Calculated properties

Task: estimate the DFT (r2SCAN) result for Sr₇Hf(BO₃)₆ in No. 148 (non-spin-polarized).
Answer: bulk modulus B0 43 GPa

Task: estimate the DFT (r2SCAN) result for Nb2Co in I4/mcm.
Answer: mean atomic volume 15.4 Å^3/atom

Q: What does DFT (r2SCAN) give for the (001) face of ZrNiSi₂ in No. 63 (non-spin-polarized)?
A: The γ_surf is 1.55 J m-2.

Q: What does the RPA on formation and cohesion (on r²SCAN's orbitals) give for Y₂Ir₂Si in No. 71?
A: The random-phase-approximation (RPA) formation energy is -0.96 eV/atom and the E_coh (RPA) is 6.46 eV/atom.

Task: estimate the HSEsol result for HfV₂O₆ in No. 60.
Answer: heat of formation -3.00 eV/atom

Task: estimate the r²SCAN+U result for Gd2Cu(SO4)2(TeO3)2 in P-1.
Answer: modulus of rigidity (G) 33 GPa and elastic modulus (E) 84 GPa

Task: estimate the the RPA on a reaction (on r²SCAN's orbitals) result for ScInSe2 in R-3m.
Answer: energy cost of releasing solid selenium (RPA) 1.21 eV per Se atom

Task: estimate the DFT (PBEsol) result for the (110) surface of CaTi2O4 in Cmcm.
Answer: E_vac − EF 2.31 eV

Task: estimate the DFT (r2SCAN) result for SmPt₂Si₂ in No. 129.
Answer: bulk modulus B0 165 GPa

Task: estimate the DFT (r2SCAN) result for Sc₃Ni₃Al in No. 63.
Answer: density 4.96 g/cm³, decomposition energy (negative if stable) 29 meV per atom, cohesive energy Ec 4.76 eV/atom and density of states at the Fermi energy 0.57 per eV per atom

Q: What does hybrid DFT (HSE06) give for In₂SiTe in No. 122?
A: The calculated direct band gap is 1.10 eV.

Task: estimate the DFT (r2SCAN) result for Ba₃Sn₂ in No. 127.
Answer: heat of formation -0.71 eV/atom

Q: What does r²SCAN+DMFT at 600 K with a fixed double counting, paramagnetic give for TiPtAl in No. 194?
A: The paramagnetic DMFT band gap is 0.0 eV, the DMFT mass enhancement is 1.23, the DMFT instantaneous local magnetic moment is 1.597 Bohr magnetons and the long-time local moment from DMFT is 0.23 Bohr magnetons.

Q: What does r²SCAN+rVV10 give for BaInAs in No. 62?
A: The net magnetization is 0.00 Bohr magnetons per atom.

Q: What does AFQMC on cohesion (with the RPA's size correction) give for CaZrN2 in R-3m?
A: The cohesive energy from auxiliary-field quantum Monte Carlo is 6.18 eV/atom and the relative correlation contribution to the cohesive energy is 41 %.

Q: What does AMSET (on r²SCAN's bands) give for rubidium trisulfide in No. 36 (light: sun, lifetime: 1, gap: HSE06, bands: semilocal, shift: 0.31) (remark: with an input set by hand)?
A: The electron drift mobility in the PV cell is 10.8 cm² V⁻¹ s⁻¹ and the hole mobility in the cell is 0.6 cm² V⁻¹ s⁻¹.